Relaxed structures from a DFT study of these cases, among others:
- the reaction HBr(g) → HBr(surface, split or whole) on initially bare β-Si3N4(10-10), after adsorbing 0.8 HBr per nm²
- the reaction HBr(g) → HBr(surface, split or whole) on initially bare β-Si3N4(10-10), after adsorbing 1.5 HBr per nm²
- the reaction HBr(g) → HBr(surface, split or whole) on initially bare β-Si3N4(10-10), after adsorbing 2.3 HBr per nm²
- the reaction HBr(g) → HBr(surface, split or whole) on initially bare β-Si3N4(10-10), after adsorbing 3.0 HBr per nm²
- the removal of one surface atom as NH3(g) on initially bare β-Si3N4(10-10), after adsorbing 3.0 HBr per nm²
- the reaction HBr(g) → HBr(surface, split or whole) on initially bare β-Si3N4(10-10), after adsorbing 4.5 HBr per nm²
- the removal of one surface atom as NH3(g) on initially bare β-Si3N4(10-10), after adsorbing 4.5 HBr per nm²
- the reaction HBr(g) → HBr(surface, split or whole) on initially bare β-Si3N4(10-10), after adsorbing 6.8 HBr per nm²

They can include metastable forms and reference structures, such as a clean host or a free molecule. Learned potentials proposed many of the starting structures, and made any amorphous part.

The surface at one coverage (BrH13N48Si36), relaxed in r2SCAN+rVV10 with the first 48 atoms held:
98
Lattice="11.5584 0 0 -1.5723 11.451 0 0 0 26" pbc="T T F"
H 10.957 0.417 2
H 8.768 2.325 2
H 6.58 4.234 2
H 4.391 6.142 2
H 2.203 8.051 2
H 0.014 9.96 2
H 4.838 0.961 3.159
H 2.649 2.869 3.159
H 0.461 4.778 3.159
H 9.831 6.686 3.159
H 7.642 8.595 3.159
H 5.454 10.504 3.159
Si 10.872 0.317 3.477
Si 8.683 2.225 3.477
Si 6.495 4.134 3.477
Si 4.306 6.042 3.477
Si 2.118 7.951 3.477
Si -0.071 9.859 3.477
N 5.232 0.477 3.955
N 9.247 0.663 3.975
N 3.044 2.386 3.955
N 7.058 2.571 3.975
N 0.855 4.294 3.955
N 4.87 4.48 3.975
N 10.225 6.203 3.955
N 2.681 6.388 3.975
N 8.037 8.111 3.955
N 0.493 8.297 3.975
N 5.848 10.02 3.955
N 9.863 10.205 3.975
N 0.355 1.511 4.179
N 9.725 3.42 4.179
N 7.536 5.328 4.179
N 5.348 7.237 4.179
N 3.159 9.145 4.179
N 0.971 11.054 4.179
Si 1.998 1.187 4.629
Si -0.191 3.095 4.629
Si 9.18 5.003 4.629
Si 6.991 6.912 4.629
Si 4.803 8.82 4.629
Si 2.614 10.729 4.629
Si 6.138 1.516 4.997
Si 3.95 3.425 4.997
Si 1.761 5.333 4.997
Si -0.427 7.242 4.997
Si 8.943 9.15 4.997
Si 6.754 11.059 4.997
N 7.264 0.594 5.907
N 5.073 2.524 5.92
N 2.886 4.416 5.922
N 0.699 6.346 5.905
N 10.078 8.245 5.922
N 7.868 10.142 5.921
N -0.001 3.262 6.345
N 2.083 1.258 6.385
N 7.136 7.037 6.356
N 2.731 10.861 6.367
N 9.171 4.947 6.453
N 4.745 8.738 6.477
Si 3.4 0.561 7.349
Si 1.125 2.406 7.308
Si 10.616 4.305 7.407
Si 8.363 6.288 7.379
Si 6.256 8.155 7.394
Si 3.977 10.164 7.403
Si 3.022 4.597 7.627
Si 7.41 0.728 7.667
Si 5.195 2.592 7.671
Si 0.813 6.431 7.651
Si 10.142 8.321 7.68
Si 7.951 10.283 7.689
Si 3.696 7.538 7.799
N 6.937 2.425 7.919
Si 8.071 3.65 7.879
N 2.582 6.273 7.884
N 9.102 0.487 8.037
N 0.311 8.085 8.042
N 9.687 10.002 8.024
N 4.681 4.261 8.076
Si -0.811 11.238 8.172
N 9.61 3.189 8.329
N 2.056 3.405 8.328
N 7.369 5.128 8.331
Si 5.761 5.469 8.316
N 5.218 7.023 8.338
N 2.994 8.981 8.349
Si 1.379 9.297 8.268
N 0.811 10.857 8.34
N 0.194 1.333 8.356
N 4.169 1.548 8.386
N -0.061 5.275 8.36
N 9.235 7.189 8.388
N 7.017 9.155 8.387
N 4.833 11.113 8.371
Si 10.085 1.62 8.823
H 2.521 2.885 9.068
Br 9.996 1.415 11.016

The surface at one coverage (Br2H14N48Si36), relaxed in r2SCAN+rVV10 with the first 48 atoms held:
100
Lattice="11.5584 0 0 -1.5723 11.451 0 0 0 26" pbc="T T F"
H 10.957 0.417 2
H 8.768 2.325 2
H 6.58 4.234 2
H 4.391 6.142 2
H 2.203 8.051 2
H 0.014 9.96 2
H 4.838 0.961 3.159
H 2.649 2.869 3.159
H 0.461 4.778 3.159
H 9.831 6.686 3.159
H 7.642 8.595 3.159
H 5.454 10.504 3.159
Si 10.872 0.317 3.477
Si 8.683 2.225 3.477
Si 6.495 4.134 3.477
Si 4.306 6.042 3.477
Si 2.118 7.951 3.477
Si -0.071 9.859 3.477
N 5.232 0.477 3.955
N 9.247 0.663 3.975
N 3.044 2.386 3.955
N 7.058 2.571 3.975
N 0.855 4.294 3.955
N 4.87 4.48 3.975
N 10.225 6.203 3.955
N 2.681 6.388 3.975
N 8.037 8.111 3.955
N 0.493 8.297 3.975
N 5.848 10.02 3.955
N 9.863 10.205 3.975
N 0.355 1.511 4.179
N 9.725 3.42 4.179
N 7.536 5.328 4.179
N 5.348 7.237 4.179
N 3.159 9.145 4.179
N 0.971 11.054 4.179
Si 1.998 1.187 4.629
Si -0.191 3.095 4.629
Si 9.18 5.003 4.629
Si 6.991 6.912 4.629
Si 4.803 8.82 4.629
Si 2.614 10.729 4.629
Si 6.138 1.516 4.997
Si 3.95 3.425 4.997
Si 1.761 5.333 4.997
Si -0.427 7.242 4.997
Si 8.943 9.15 4.997
Si 6.754 11.059 4.997
N 7.261 0.598 5.938
N 5.065 2.51 5.938
N 2.873 4.409 5.942
N 0.711 6.348 5.931
N 10.085 8.257 5.931
N 7.863 10.13 5.943
N -0.046 3.232 6.346
N 7.135 7.052 6.346
N 2.049 1.223 6.383
N 9.244 5.052 6.383
N 4.857 8.855 6.383
N 2.708 10.811 6.371
Si 3.366 0.512 7.342
Si 1.076 2.368 7.298
Si 6.122 8.048 7.298
Si 3.971 10.065 7.342
Si 10.516 4.283 7.357
Si 8.308 6.209 7.358
Si 7.332 0.65 7.71
Si 5.119 2.58 7.71
Si 3.012 4.508 7.666
Si 0.723 6.342 7.69
Si 10.087 8.257 7.689
Si 7.955 10.276 7.667
N 9.031 0.406 8.123
N 6.829 2.306 8.075
Si 7.917 3.54 8.139
N 4.648 4.229 8.123
N 2.463 6.128 8.064
N 0.248 8.011 8.091
N 9.637 9.95 8.063
Si 3.559 7.345 8.155
Si 1.322 9.231 8.207
Si -0.852 11.19 8.155
N 0.132 1.278 8.327
N 9.517 3.127 8.28
N 2.003 3.331 8.336
N 7.291 5.068 8.279
N 5.164 6.97 8.327
N 2.946 8.892 8.304
N 6.943 9.101 8.336
N 0.765 10.792 8.303
N 4.125 1.479 8.392
N -0.187 5.208 8.38
N 9.104 7.186 8.381
N 4.819 10.954 8.391
Si 10.041 1.584 8.814
Si 5.69 5.378 8.813
H 2.455 2.801 9.077
H 6.364 9.46 9.09
Br 9.978 1.475 11.019
Br 5.597 5.295 11.018

The surface at one coverage (Br3H15N48Si36), relaxed in r2SCAN+rVV10 with the first 48 atoms held:
102
Lattice="11.5584 0 0 -1.5723 11.451 0 0 0 26" pbc="T T F"
H 10.957 0.417 2
H 8.768 2.325 2
H 6.58 4.234 2
H 4.391 6.142 2
H 2.203 8.051 2
H 0.014 9.96 2
H 4.838 0.961 3.159
H 2.649 2.869 3.159
H 0.461 4.778 3.159
H 9.831 6.686 3.159
H 7.642 8.595 3.159
H 5.454 10.504 3.159
Si 10.872 0.317 3.477
Si 8.683 2.225 3.477
Si 6.495 4.134 3.477
Si 4.306 6.042 3.477
Si 2.118 7.951 3.477
Si -0.071 9.859 3.477
N 5.232 0.477 3.955
N 9.247 0.663 3.975
N 3.044 2.386 3.955
N 7.058 2.571 3.975
N 0.855 4.294 3.955
N 4.87 4.48 3.975
N 10.225 6.203 3.955
N 2.681 6.388 3.975
N 8.037 8.111 3.955
N 0.493 8.297 3.975
N 5.848 10.02 3.955
N 9.863 10.205 3.975
N 0.355 1.511 4.179
N 9.725 3.42 4.179
N 7.536 5.328 4.179
N 5.348 7.237 4.179
N 3.159 9.145 4.179
N 0.971 11.054 4.179
Si 1.998 1.187 4.629
Si -0.191 3.095 4.629
Si 9.18 5.003 4.629
Si 6.991 6.912 4.629
Si 4.803 8.82 4.629
Si 2.614 10.729 4.629
Si 6.138 1.516 4.997
Si 3.95 3.425 4.997
Si 1.761 5.333 4.997
Si -0.427 7.242 4.997
Si 8.943 9.15 4.997
Si 6.754 11.059 4.997
N 7.25 0.592 5.946
N 5.077 2.522 5.938
N 2.873 4.409 5.946
N 0.7 6.339 5.938
N 10.055 8.226 5.946
N 7.881 10.156 5.938
N -0.041 3.23 6.348
N 7.141 7.047 6.348
N 2.764 10.864 6.348
N 2.061 1.22 6.377
N 9.242 5.037 6.377
N 4.865 8.854 6.377
Si 1.078 2.34 7.291
Si 8.26 6.157 7.291
Si 3.883 9.974 7.291
Si 3.341 0.452 7.355
Si 10.523 4.269 7.355
Si 6.146 8.086 7.355
Si 7.377 0.685 7.672
Si 5.093 2.559 7.707
Si 3 4.502 7.672
Si 0.717 6.376 7.707
Si 10.181 8.319 7.672
Si 7.898 10.193 7.707
N 9.014 0.385 8.136
N 6.82 2.296 8.086
N 4.637 4.202 8.136
N 2.444 6.113 8.086
N 0.26 8.019 8.136
N 9.625 9.93 8.086
Si 7.916 3.522 8.166
Si 3.539 7.339 8.166
Si -0.838 11.156 8.166
N 0.124 1.247 8.301
N 9.517 3.11 8.277
N 1.981 3.325 8.331
N 7.305 5.064 8.301
N 5.14 6.927 8.277
N 9.162 7.142 8.331
N 2.928 8.881 8.301
N 0.763 10.744 8.277
N 4.785 10.959 8.331
N 4.129 1.434 8.383
N -0.248 5.251 8.383
N 6.934 9.068 8.383
Si 10.046 1.555 8.803
Si 5.669 5.372 8.803
Si 1.292 9.189 8.803
H 2.391 2.825 9.115
H 9.572 6.642 9.115
H 5.196 10.459 9.115
Br 9.997 1.477 11.011
Br 5.62 5.294 11.011
Br 1.243 9.111 11.011

The surface at one coverage (Br4H16N48Si36), relaxed in r2SCAN+rVV10 with the first 48 atoms held:
104
Lattice="11.5584 0 0 -1.5723 11.451 0 0 0 26" pbc="T T F"
H 10.957 0.417 2
H 8.768 2.325 2
H 6.58 4.234 2
H 4.391 6.142 2
H 2.203 8.051 2
H 0.014 9.96 2
H 4.838 0.961 3.159
H 2.649 2.869 3.159
H 0.461 4.778 3.159
H 9.831 6.686 3.159
H 7.642 8.595 3.159
H 5.454 10.504 3.159
Si 10.872 0.317 3.477
Si 8.683 2.225 3.477
Si 6.495 4.134 3.477
Si 4.306 6.042 3.477
Si 2.118 7.951 3.477
Si -0.071 9.859 3.477
N 5.232 0.477 3.955
N 9.247 0.663 3.975
N 3.044 2.386 3.955
N 7.058 2.571 3.975
N 0.855 4.294 3.955
N 4.87 4.48 3.975
N 10.225 6.203 3.955
N 2.681 6.388 3.975
N 8.037 8.111 3.955
N 0.493 8.297 3.975
N 5.848 10.02 3.955
N 9.863 10.205 3.975
N 0.355 1.511 4.179
N 9.725 3.42 4.179
N 7.536 5.328 4.179
N 5.348 7.237 4.179
N 3.159 9.145 4.179
N 0.971 11.054 4.179
Si 1.998 1.187 4.629
Si -0.191 3.095 4.629
Si 9.18 5.003 4.629
Si 6.991 6.912 4.629
Si 4.803 8.82 4.629
Si 2.614 10.729 4.629
Si 6.138 1.516 4.997
Si 3.95 3.425 4.997
Si 1.761 5.333 4.997
Si -0.427 7.242 4.997
Si 8.943 9.15 4.997
Si 6.754 11.059 4.997
N 5.066 2.499 5.945
N 2.89 4.427 5.946
N 10.059 8.225 5.945
N 7.883 10.153 5.946
N 7.246 0.596 5.951
N 0.681 6.322 5.951
N 2.12 1.274 6.351
N -0.1 3.167 6.357
N 9.303 5.134 6.36
N 7.113 6.999 6.351
N 4.893 8.892 6.357
N 2.738 10.859 6.36
Si 3.227 0.374 7.325
Si 1.142 2.351 7.33
Si 10.452 4.241 7.279
Si 8.22 6.099 7.325
Si 6.136 8.076 7.33
Si 3.886 9.967 7.279
Si 7.327 0.705 7.682
Si 5.172 2.626 7.67
Si 2.935 4.419 7.718
Si 0.762 6.43 7.682
Si 10.165 8.351 7.67
Si 7.928 10.144 7.718
N 8.985 0.362 8.13
N 6.822 2.303 8.124
N 4.628 4.191 8.144
N 2.419 6.088 8.13
N 0.257 8.028 8.124
N 9.621 9.916 8.144
N 0.125 1.196 8.221
Si 10.083 1.585 8.204
N 9.488 3.136 8.246
N 5.118 6.922 8.221
Si 3.518 7.311 8.204
N 2.923 8.862 8.246
N 4.165 1.406 8.293
N 9.158 7.131 8.293
N 1.919 3.325 8.385
N 7.306 5.043 8.411
N -0.221 5.218 8.351
N 6.913 9.051 8.385
N 0.74 10.768 8.411
N 4.772 10.944 8.351
Si 7.875 3.46 8.811
Si 5.647 5.386 8.803
Si 1.31 9.185 8.811
Si -0.919 11.111 8.803
H 0.3 4.645 9.018
H 5.292 10.371 9.019
H 3.928 1.461 9.274
H 8.923 7.185 9.275
Br 8.03 3.098 10.996
Br 5.308 5.508 10.997
Br 1.465 8.824 10.996
Br -1.257 11.234 10.997

The surface at one coverage (Br6H18N48Si36), relaxed in r2SCAN+rVV10 with the first 48 atoms held:
108
Lattice="11.5584 0 0 -1.5723 11.451 0 0 0 26" pbc="T T F"
H 10.957 0.417 2
H 8.768 2.325 2
H 6.58 4.234 2
H 4.391 6.142 2
H 2.203 8.051 2
H 0.014 9.96 2
H 4.838 0.961 3.159
H 2.649 2.869 3.159
H 0.461 4.778 3.159
H 9.831 6.686 3.159
H 7.642 8.595 3.159
H 5.454 10.504 3.159
Si 10.872 0.317 3.477
Si 8.683 2.225 3.477
Si 6.495 4.134 3.477
Si 4.306 6.042 3.477
Si 2.118 7.951 3.477
Si -0.071 9.859 3.477
N 5.232 0.477 3.955
N 9.247 0.663 3.975
N 3.044 2.386 3.955
N 7.058 2.571 3.975
N 0.855 4.294 3.955
N 4.87 4.48 3.975
N 10.225 6.203 3.955
N 2.681 6.388 3.975
N 8.037 8.111 3.955
N 0.493 8.297 3.975
N 5.848 10.02 3.955
N 9.863 10.205 3.975
N 0.355 1.511 4.179
N 9.725 3.42 4.179
N 7.536 5.328 4.179
N 5.348 7.237 4.179
N 3.159 9.145 4.179
N 0.971 11.054 4.179
Si 1.998 1.187 4.629
Si -0.191 3.095 4.629
Si 9.18 5.003 4.629
Si 6.991 6.912 4.629
Si 4.803 8.82 4.629
Si 2.614 10.729 4.629
Si 6.138 1.516 4.997
Si 3.95 3.425 4.997
Si 1.761 5.333 4.997
Si -0.427 7.242 4.997
Si 8.943 9.15 4.997
Si 6.754 11.059 4.997
N 7.241 0.601 5.949
N 5.073 2.493 5.948
N 2.864 4.418 5.949
N 0.696 6.31 5.948
N 10.045 8.235 5.949
N 7.878 10.127 5.948
N -0.065 3.21 6.35
N 7.117 7.028 6.349
N 2.74 10.845 6.349
N 2.116 1.294 6.357
N 9.299 5.111 6.357
N 4.922 8.929 6.357
Si 3.262 0.393 7.303
Si 1.065 2.309 7.303
Si 10.444 4.21 7.303
Si 8.247 6.126 7.302
Si 6.067 8.028 7.302
Si 3.87 9.943 7.302
Si 7.386 0.754 7.674
Si 5.215 2.648 7.673
Si 3.009 4.571 7.674
Si 0.838 6.466 7.673
Si 10.191 8.388 7.674
Si 8.02 10.283 7.673
N 9.044 0.428 7.996
N 4.666 4.245 7.997
N 0.289 8.062 7.997
N 6.865 2.347 8.236
N 2.488 6.164 8.237
N 9.67 9.981 8.235
N 0.131 1.27 8.344
N 4.17 1.45 8.29
N 9.534 3.15 8.344
N 1.977 3.362 8.291
N 7.312 5.087 8.342
N -0.206 5.268 8.29
N 5.157 6.967 8.342
N 9.159 7.178 8.291
N 2.935 8.904 8.342
N 6.975 9.085 8.29
N 0.78 10.784 8.344
N 4.782 10.996 8.291
Si 10.049 1.566 8.758
Si 5.672 5.383 8.757
Si 1.296 9.2 8.758
Si 7.942 3.568 8.865
Si 3.565 7.386 8.865
Si -0.812 11.201 8.866
H 4.095 1.333 9.292
H 1.906 3.238 9.292
H -0.272 5.141 9.291
H 9.093 7.05 9.292
H 6.908 8.96 9.291
H 4.706 10.876 9.292
Br 9.554 0.994 10.874
Br 5.178 4.811 10.874
Br 0.805 8.624 10.874
Br 1.161 0.205 11.045
Br 8.346 4.028 11.043
Br 3.975 7.849 11.042

The surface at one coverage (Br9H21N48Si36), relaxed in r2SCAN+rVV10 with the first 48 atoms held:
114
Lattice="11.5584 0 0 -1.5723 11.451 0 0 0 26" pbc="T T F"
H 10.957 0.417 2
H 8.768 2.325 2
H 6.58 4.234 2
H 4.391 6.142 2
H 2.203 8.051 2
H 0.014 9.96 2
H 4.838 0.961 3.159
H 2.649 2.869 3.159
H 0.461 4.778 3.159
H 9.831 6.686 3.159
H 7.642 8.595 3.159
H 5.454 10.504 3.159
Si 10.872 0.317 3.477
Si 8.683 2.225 3.477
Si 6.495 4.134 3.477
Si 4.306 6.042 3.477
Si 2.118 7.951 3.477
Si -0.071 9.859 3.477
N 5.232 0.477 3.955
N 9.247 0.663 3.975
N 3.044 2.386 3.955
N 7.058 2.571 3.975
N 0.855 4.294 3.955
N 4.87 4.48 3.975
N 10.225 6.203 3.955
N 2.681 6.388 3.975
N 8.037 8.111 3.955
N 0.493 8.297 3.975
N 5.848 10.02 3.955
N 9.863 10.205 3.975
N 0.355 1.511 4.179
N 9.725 3.42 4.179
N 7.536 5.328 4.179
N 5.348 7.237 4.179
N 3.159 9.145 4.179
N 0.971 11.054 4.179
Si 1.998 1.187 4.629
Si -0.191 3.095 4.629
Si 9.18 5.003 4.629
Si 6.991 6.912 4.629
Si 4.803 8.82 4.629
Si 2.614 10.729 4.629
Si 6.138 1.516 4.997
Si 3.95 3.425 4.997
Si 1.761 5.333 4.997
Si -0.427 7.242 4.997
Si 8.943 9.15 4.997
Si 6.754 11.059 4.997
N 7.24 0.6 5.946
N 5.069 2.49 5.945
N 2.864 4.421 5.942
N 0.695 6.303 5.947
N 10.044 8.228 5.943
N 7.878 10.126 5.943
N 2.106 1.29 6.36
N -0.074 3.206 6.359
N 9.307 5.123 6.375
N 7.108 7.019 6.351
N 4.917 8.928 6.355
N 2.733 10.845 6.35
Si 3.248 0.382 7.312
Si 1.055 2.287 7.321
Si 10.394 4.144 7.287
Si 8.215 6.115 7.318
Si 6.052 8.021 7.304
Si 3.86 9.938 7.304
Si 0.896 6.512 7.643
Si 7.383 0.749 7.675
Si 5.205 2.643 7.673
Si 3.01 4.567 7.668
Si 10.182 8.398 7.665
Si 8.014 10.281 7.671
N 9.042 0.428 7.994
N 4.66 4.239 7.992
N 0.283 8.062 7.973
N 6.852 2.337 8.226
N 2.491 6.164 8.229
N 9.661 9.97 8.226
N 4.141 1.459 8.29
N 1.911 3.415 8.272
N 5.144 6.961 8.337
N 9.201 7.127 8.314
N 2.922 8.895 8.331
N 6.992 9.059 8.279
N 4.779 10.987 8.289
N 0.124 1.257 8.363
N 9.515 3.139 8.366
N 7.296 5.077 8.356
N -0.269 5.314 8.369
N 0.769 10.774 8.353
H 10.513 5.934 8.708
Si 10.042 1.549 8.808
Si 5.652 5.381 8.786
Si 1.289 9.194 8.783
Si 7.91 3.551 8.905
Si 3.568 7.396 8.896
Si -0.823 11.184 8.901
H 0.108 4.86 9.247
H 4.058 1.357 9.294
H 1.794 3.359 9.286
H 8.837 7.302 9.257
H 6.957 8.918 9.283
H 4.724 10.855 9.291
Br 0.798 8.535 10.85
Br 9.533 0.945 10.884
Br 5.099 4.845 10.871
Br 3.995 7.902 11.038
Br 1.1 0.087 11.07
Br 8.224 3.92 11.07
Br 0.653 4.13 11.228
Br 8.033 7.996 11.483
H 9.15 7.205 12.157
H -0.294 5.31 12.256
Br 10.507 6.281 13.275

The surface at one coverage (Br9H21N48Si36), relaxed in r2SCAN+rVV10 with the first 48 atoms held:
114
Lattice="11.5584 0 0 -1.5723 11.451 0 0 0 26" pbc="T T F"
H 10.957 0.417 2
H 8.768 2.325 2
H 6.58 4.234 2
H 4.391 6.142 2
H 2.203 8.051 2
H 0.014 9.96 2
H 4.838 0.961 3.159
H 2.649 2.869 3.159
H 0.461 4.778 3.159
H 9.831 6.686 3.159
H 7.642 8.595 3.159
H 5.454 10.504 3.159
Si 10.872 0.317 3.477
Si 8.683 2.225 3.477
Si 6.495 4.134 3.477
Si 4.306 6.042 3.477
Si 2.118 7.951 3.477
Si -0.071 9.859 3.477
N 5.232 0.477 3.955
N 9.247 0.663 3.975
N 3.044 2.386 3.955
N 7.058 2.571 3.975
N 0.855 4.294 3.955
N 4.87 4.48 3.975
N 10.225 6.203 3.955
N 2.681 6.388 3.975
N 8.037 8.111 3.955
N 0.493 8.297 3.975
N 5.848 10.02 3.955
N 9.863 10.205 3.975
N 0.355 1.511 4.179
N 9.725 3.42 4.179
N 7.536 5.328 4.179
N 5.348 7.237 4.179
N 3.159 9.145 4.179
N 0.971 11.054 4.179
Si 1.998 1.187 4.629
Si -0.191 3.095 4.629
Si 9.18 5.003 4.629
Si 6.991 6.912 4.629
Si 4.803 8.82 4.629
Si 2.614 10.729 4.629
Si 6.138 1.516 4.997
Si 3.95 3.425 4.997
Si 1.761 5.333 4.997
Si -0.427 7.242 4.997
Si 8.943 9.15 4.997
Si 6.754 11.059 4.997
N 7.246 0.578 5.941
N 5.051 2.494 5.94
N 2.861 4.4 5.929
N 0.696 6.347 5.941
N 7.877 10.137 5.93
N 10.057 8.218 5.983
N -0.07 3.196 6.345
N 2.088 1.29 6.354
N 9.339 5.168 6.37
N 7.133 7.03 6.371
N 4.923 8.901 6.353
N 2.725 10.83 6.354
Si 3.242 0.403 7.29
Si 1.039 2.289 7.322
Si 10.494 4.249 7.295
Si 8.283 6.161 7.341
Si 6.046 7.999 7.327
Si 3.88 9.924 7.291
Si 2.997 4.543 7.644
Si 7.997 10.283 7.644
Si 7.37 0.729 7.672
Si 5.187 2.635 7.671
Si 0.865 6.519 7.658
Si 10.235 8.391 7.71
H 7.474 3.018 7.966
N 9.042 0.423 8.067
N 6.8 2.276 8.135
N 4.642 4.238 8.073
N 2.492 6.145 8.056
N 9.638 9.954 8.133
N 0.346 8.119 8.178
N 4.144 1.441 8.29
N 1.945 3.363 8.286
N -0.178 5.33 8.279
N 2.978 8.857 8.315
N 6.971 9.079 8.255
N 0.725 10.819 8.316
N 4.775 10.97 8.291
N 0.125 1.252 8.408
N 9.693 3.207 8.393
N 7.312 5.216 8.389
N 5.145 6.971 8.436
N 9.223 7.168 8.467
Si 10.03 1.603 8.81
Si 5.681 5.367 8.831
Si 3.503 7.298 8.803
Si 1.413 9.332 8.832
Si -0.884 11.143 8.798
H 7.799 4.675 9.093
H 9.401 3.694 9.237
H 0.025 5 9.214
H 4.031 1.357 9.293
H 2.042 3.141 9.272
H 6.854 9.029 9.259
H 4.599 10.927 9.287
Si 9.226 6.991 10.183
Br 9.359 1.571 10.96
Br 5.692 4.701 10.968
Br 3.167 6.921 10.97
Br 1.996 9.99 10.952
Br -1.146 10.991 11.018
Br 9.165 4.947 11.092
Br -0.49 7.626 11.208
Br 7.591 8.044 11.27
H 1.826 1.377 11.531
Br 2.735 2.497 11.638
